Simulation summary

With TASK, we obtain for an O vacancy near the a-Al2O3/ZnO(11-20) interface (5.5 Å into the ZnO from interface 1, at a site bonded to 4 Zn) (remark: one site in one model; the same calculation in HSE06 missed its lab check) a transition level above valence band of ZnO (+2/0) of 0.54 eV.